{"formula": "amorphous In-Ga-Zn-O (In:Ga:Zn = 1:3:6)", "case": "O atom (bonded to 1 In, 1 Ga and 1 Zn; 3.26 Å from the defect) at interstitial H (charge -1; as a hydroxyl; nearest metals Ga at 2.4 Å, Zn at 2.6 Å, In at 2.7 Å, In at 2.7 Å and Zn at 3.0 Å)", "xc": "r2SCAN", "remark": "not checked against measurements; a learned potential made the glass; metals trap two of the electrons, and in HSE06 such forms are almost never as stable as charge +1; without the cell's charged background, about 0.2 eV higher per unit of positive charge; with the core hole its sign may differ", "initial-state O 1s binding-energy shift (relative to its element's mean in the defect-free film) [eV]": -0.62, "initial-state O 1s binding-energy shift (relative to the same atom without the defect) [eV]": -0.37}
{"formula": "amorphous InGaZnO₄ with a low mass density of 4.75 g cm⁻³", "case": "O atom (bonded to 1 In, 1 Ga and 1 Zn; 3.44 Å from the defect) at interstitial H (charge +1; as a hydroxyl; nearest metals Ga at 2.4 Å, In at 2.7 Å, Zn at 2.9 Å, In at 2.9 Å and Zn at 3.2 Å)", "xc": "r2SCAN", "remark": "not checked against measurements; a learned potential made the glass; without the cell's charged background, about 0.2 eV higher per unit of positive charge; with the core hole its sign may differ", "initial-state O 1s binding-energy shift (relative to its element's mean in the defect-free film) [eV]": 0.06, "initial-state O 1s binding-energy shift (relative to the same atom without the defect) [eV]": 0.55}
{"formula": "amorphous Ga-Zn-O with Ga:Zn = 1:2", "case": "O atom (bonded to 4 Zn; 3.21 Å from the defect) at interstitial H (charge -1; as a hydroxyl; nearest metals Zn at 2.5 Å, Zn at 2.7 Å, Zn at 2.8 Å, Ga at 2.9 Å and Ga at 3.0 Å)", "xc": "r2SCAN", "remark": "not checked against measurements; a learned potential made the glass; it may ionize in a larger cell; metals trap two of the electrons, and in HSE06 such forms are almost never as stable as charge +1; without the cell's charged background, about 0.2 eV higher per unit of positive charge; with the core hole its sign may differ", "initial-state O 1s binding-energy shift (relative to its element's mean in the defect-free film) [eV]": 0.14, "initial-state O 1s binding-energy shift (relative to the same atom without the defect) [eV]": 0.15}
{"formula": "amorphous Ga-Zn-O with Ga:Zn = 1:1", "case": "O atom (bonded to 2 Ga and 1 Zn; 3.20 Å from the defect) at interstitial H (charge -1; as H on metal; nearest metals Zn at 1.7 Å, Zn at 1.9 Å, Zn at 2.3 Å, Zn at 2.8 Å and Zn at 3.0 Å)", "xc": "r2SCAN", "remark": "not checked against measurements; a learned potential made the glass; usually not the lowest form at this charge; includes a lasting rearrangement of the glass; without the cell's charged background, about 0.2 eV higher per unit of positive charge; with the core hole its sign may differ", "initial-state O 1s binding-energy shift (relative to its element's mean in the defect-free film) [eV]": -0.03, "initial-state O 1s binding-energy shift (relative to the same atom without the defect) [eV]": 0.24}
{"formula": "amorphous In-Ga-Zn-O (In:Ga:Zn = 4:2:3)", "case": "O atom (bonded to 2 In and 2 Zn; 2.94 Å from the defect) at interstitial H (charge -1; as a hydroxyl; nearest metals In at 2.3 Å, In at 2.5 Å, Zn at 2.5 Å, In at 2.6 Å and In at 2.8 Å)", "xc": "r2SCAN", "remark": "not checked against measurements; a learned potential made the glass; metals trap two of the electrons, and in HSE06 such forms are almost never as stable as charge +1; without the cell's charged background, about 0.2 eV higher per unit of positive charge; with the core hole its sign may differ", "initial-state O 1s binding-energy shift (relative to its element's mean in the defect-free film) [eV]": 0.09, "initial-state O 1s binding-energy shift (relative to the same atom without the defect) [eV]": -0.08}
{"formula": "glassy Ga₂O₃", "case": "O atom (bonded to 3 Ga; 2.56 Å from the defect) at an O vacancy holding two H (charge +2; as one H on metal and a hydroxyl; the missing O was bonded to 3 Ga; nearest metals Ga at 1.8 Å, Ga at 1.9 Å, Ga at 2.2 Å, Ga at 2.8 Å and Ga at 2.9 Å)", "xc": "r2SCAN", "remark": "not checked against measurements; a learned potential made the glass; without the cell's charged background, about 0.2 eV higher per unit of positive charge; with the core hole its sign may differ", "initial-state O 1s binding-energy shift (relative to its element's mean in the defect-free film) [eV]": 0.03, "initial-state O 1s binding-energy shift (relative to the same atom without the defect) [eV]": 0.55}